Computed values

With B3LYP, we obtain for monoclinic calcium metavanadate [C2/m] (remark: it relaxed far from the starting structure) a calculated bandgap energy of 4.7 eV. With PBEsol, we obtain for cubic lanthanum hexaboride [Pm3̄m] a C33 of 489 GPa, a C44 of 91.0 GPa and a C66 of 91.0 GPa. In the lab, LaB6 (Pm-3m) shows a C44 of 90.1 GPa (single crystal, 300 K, sound velocity).